Simulation summary

| Formula | Symmetry | Theory | Result |
|---|---|---|---|
| CoCu | Cm | r²SCAN | DOS within ~0.4 eV of E_F 0.694 states/eV per atom; spin polarization near the Fermi level -58.88 %; highest spin moment of any atom 1.875 μ_B |
| B5GaN5P | P3m1 | r²SCAN | DOS within ~0.4 eV of E_F 0.247 states/eV per atom |